DFT results

We ran SevenNet-0 (machine-learned potential) on cubic TaTi<sub>3</sub>N (Pm-3m, no. 221) and found that its energy of formation is -0.66 eV/atom.
When orthorhombic CoHf<sub>2</sub>N (Cmcm, no. 63) is calculated with PET-OMat-S (machine-learned potential), the energy of formation is -1.00 eV/atom.
When cubic dititanium carbide is calculated with HSE06 (remark: doubtful: it includes the strain energy of another functional's geometry), the energy of formation is -0.80 eV/atom.
When Ga4GeSb2Te (I-42m) is calculated with r2SCAN, the energy of formation is -0.23 eV/atom.
We ran PET-OMAD-S (machine-learned potential) on trigonal PbSnIn<sub>7</sub> (P312, no. 149) and found that its energy of formation is 0.00 eV/atom.
We ran MS-PBEl on MgTiSe3 (R-3) and found that its energy of formation is -1.11 eV/atom.
We ran AM05 on tetragonal AlGa<sub>2</sub>Co<sub>3</sub> (P4/mmm, no. 123) and found that its energy of formation is -0.46 eV/atom.
We ran vdW-DF2 on BeZnTe2 (Pmn21) and found that its energy of formation is -0.43 eV/atom.
We ran AM05 on TiSnS4 (P2221) (remark: doubtful: it includes the strain energy of another functional's geometry) and found that its energy of formation is -0.61 eV/atom.
When monoclinic Co<sub>3</sub>TiScLu (C2/m, no. 12) is calculated with r2SCAN (remark: doubtful), the energy of formation is -0.31 eV/atom.
We ran LDA on monoclinic indium germanate and found that its energy of formation is -1.94 eV/atom.
When Sc3NiAu2 (P4/mmm) is calculated with HSE06 (remark: doubtful: it includes the strain energy of another functional's geometry), the energy of formation is -0.71 eV/atom.
We ran HSE06 on tetragonal GaKTe<sub>2</sub> (I-42d, no. 122) and found that its energy of formation is -0.79 eV/atom.
When BeO (P63/m) is calculated with HSE06 (remark: doubtful: it includes the strain energy of another functional's geometry), the energy of formation is -2.81 eV/atom. Experimentally, BeO (bromellite, P63mc) has a formation enthalpy of -609.4 kJ/mol (298.15 K).
When orthorhombic Ta<sub>2</sub>ZrC (Cmmm, no. 65) is calculated with r2SCAN+SOC, the energy of formation is -0.51 eV/atom.
We ran LDA on monoclinic ordered Mg<sub>0.5</sub>Hg<sub>0.5</sub>Te<sub>0.5</sub>Se<sub>0.5</sub> (Cm, no. 8) and found that its energy of formation is -0.62 eV/atom.
We ran HSE06 on tetragonal ZnPt<sub>2</sub>Mo (P4/mmm, no. 123) and found that its energy of formation is -0.51 eV/atom.
When Ca2AsN3 (Cmc21) is calculated with PBEsol+D3(BJ) (remark: doubtful: it includes the strain energy of another functional's geometry), the energy of formation is -0.78 eV/atom.
When tetragonal BaAgOH (P4/nmm, no. 129) is calculated with HSE06 (remark: doubtful: it includes the strain energy of another functional's geometry), the energy of formation is -1.14 eV/atom.
We ran MACE-MPA-0 (machine-learned potential) on monoclinic AuRbSeO<sub>2</sub> (C2/c, no. 15) (remark: doubtful: it relaxed to a cell whose proportions differ from the given one's by over 8%) and found that its energy of formation is -0.79 eV/atom.
When V4Cu2CN (P-3m1) is calculated with r2SCAN+SOC, the energy of formation is -0.45 eV/atom.
When rhombohedral WTi<sub>6</sub>O<sub>12</sub> (R-3, no. 148) is calculated with PBEsol, the energy of formation is -2.79 eV/atom.
We ran PBEsol on orthorhombic CuK<sub>2</sub>Cl (Cmcm, no. 63) and found that its energy of formation is -0.76 eV/atom.
We ran HSE06 on CaZnOTe (P63mc) and found that its energy of formation is -1.69 eV/atom.